6R-TaSe2 in #160, Mn_{Ta} defect (site 2 of 2), 1-in-8 replacement
functional: MACE-MPA-0 (machine-learned potential)
remark: doubtful: it includes the strain energy of another functional's geometry
substitution energy: 1.41 eV

GaAgSc2 in #225, Pt_{Ga} defect, 1-in-8 replacement
functional: rMS-RPBEl
remark: doubtful: it includes the strain energy of another functional's geometry
substitution energy: -1.28 eV

GaS in #166, Sb_{S} defect, 1-in-26 replacement
functional: rVV10
substitution energy: 2.39 eV

ordered Ga0.5Al0.5Te in #187, Si_{Ga} defect, 1-in-8 replacement
functional: MACE-MPA-0+D3(BJ) (machine-learned potential)
substitution energy: 0.90 eV